{"compound": "a single C adatom on Al(100)", "method": "DFT-PBEsol", "remark": "the same calculation in r2SCAN+rVV10 missed its lab check on barriers", "minimum activation energy for surface diffusion by hopping [eV]": 0.758}
{"compound": "a single Ir adatom on Pt(111) under 3% of biaxial tension", "method": "RPBE", "remark": "not checked against measurements; functionals disagree on its spin", "minimum activation energy for surface diffusion by hopping [eV]": 0.607}
{"compound": "isolated Na adatom on H-terminated Si(100)-(2×1) (one H per dimer atom)", "method": "rev-vdW-DF2", "remark": "the same calculation in r2SCAN+rVV10 missed its lab check on barriers", "minimum activation energy for surface diffusion by hopping [eV]": 0.099, "ΔE_hop, second easiest direction [eV]": 0.342}
{"compound": "single W adatom on the Ru(0001) surface whose outermost layer is one-quarter Au", "method": "DFT-PBEsol", "remark": "not checked against measurements; the added element's arrangement is assumed", "minimum activation energy for surface diffusion by hopping [eV]": 2.079, "Ea for exchange with a surface atom [eV]": 2.428}
{"compound": "O adatom on V(110)", "method": "DFT-PBEsol", "remark": "the same calculation in r2SCAN+rVV10 missed its lab check on barriers", "minimum activation energy for surface diffusion by hopping [eV]": 0.562}
{"compound": "lone Ag atom adsorbed on Co(0001) with both in-plane lattice constants expanded by 3%", "method": "r2SCAN+rVV10", "remark": "not checked against measurements", "minimum activation energy for surface diffusion by hopping [eV]": 0.049}
{"compound": "Bi adatom on Ti(0001)", "method": "RPBE", "remark": "the same calculation in r2SCAN+rVV10 missed its lab check on barriers", "minimum activation energy for surface diffusion by hopping [eV]": 0.050}
{"compound": "adsorbed Co monomer on a pseudomorphic Pd double layer on Mo(110)", "method": "DFT-PBEsol", "remark": "not checked against measurements; probably depends on the cell's size; the added element's arrangement is assumed", "minimum activation energy for surface diffusion by hopping [eV]": 0.792, "Ea for exchange with a surface atom [eV]": 0.524}
{"compound": "Bi adatom on W(211)", "method": "DFT-PBEsol", "remark": "the same calculation in r2SCAN+rVV10 missed its lab check on barriers", "minimum activation energy for surface diffusion by hopping [eV]": 0.331, "ΔE_hop, second easiest direction [eV]": 1.362}
{"compound": "single Pd adatom on clean InP(110)", "method": "r2SCAN+rVV10", "remark": "this method missed its lab check on barriers; the adatom is metastable, as it's lower once it enters or rearranges the surface; it may sink or react before it hops; it lies within the top layers, so is no ordinary adatom", "minimum activation energy for surface diffusion by hopping [eV]": 0.178, "ΔE_hop, second easiest direction [eV]": 0.989}
{"compound": "a single Sb adatom on bare WC(0001), ending in W", "method": "rev-vdW-DF2", "remark": "the same calculation in r2SCAN+rVV10 missed its lab check on barriers", "minimum activation energy for surface diffusion by hopping [eV]": 0.454}
{"compound": "a single Mn adatom on Cu(100) under 1.5% of biaxial tension", "method": "r2SCAN+rVV10", "remark": "not checked against measurements", "minimum activation energy for surface diffusion by hopping [eV]": 0.436, "Ea for exchange with a surface atom [eV]": 0.825}
{"compound": "single Sb adatom on clean ZrN(100)", "method": "rev-vdW-DF2", "remark": "the same calculation in r2SCAN+rVV10 missed its lab check on barriers; the program warned about an electronic state", "minimum activation energy for surface diffusion by hopping [eV]": 0.952}
{"compound": "a single Ni adatom on TiN(111), with a full layer of O in the places of the next N", "method": "r2SCAN+rVV10", "remark": "this method missed its lab check on barriers; an idealized termination", "minimum activation energy for surface diffusion by hopping [eV]": 0.253}
{"compound": "a single Ge adatom on Ge(100)-(2×1), with one H on each dimer atom", "method": "r2SCAN+rVV10", "remark": "this method missed its lab check on barriers", "minimum activation energy for surface diffusion by hopping [eV]": 1.102}
{"compound": "isolated Cr adatom on a 1T-PtS2 monolayer", "method": "HSE06//r2SCAN+rVV10", "remark": "the same calculation in r2SCAN+rVV10 missed its lab check on barriers", "minimum activation energy for surface diffusion by hopping [eV]": 0.188}
{"compound": "single Co adatom on the Ta(110) surface whose outermost layer is one-quarter Ag", "method": "DFT-PBEsol", "remark": "not checked against measurements; functionals disagree on its spin; the added element's arrangement is assumed", "minimum activation energy for surface diffusion by hopping [eV]": 1.180, "Ea for exchange with a surface atom [eV]": 0.810}
{"compound": "single P atom adsorbed on monolayer hexagonal BN", "method": "r2SCAN+rVV10", "remark": "this method missed its lab check on barriers; functionals disagree on its spin", "minimum activation energy for surface diffusion by hopping [eV]": 0.004}
{"compound": "Zr adatom on Ag(100)", "method": "r2SCAN+rVV10", "remark": "this method missed its lab check on barriers", "minimum activation energy for surface diffusion by hopping [eV]": 0.612, "Ea for exchange with a surface atom [eV]": 0.437}